Simulation summary

We ran PBE on rock-salt CdS and found that its bulk modulus is 73 GPa. Experimentally, CdS (hexagonal, P63mc) has a bulk modulus of 59 GPa (293 K, polycrystal average from single-crystal data).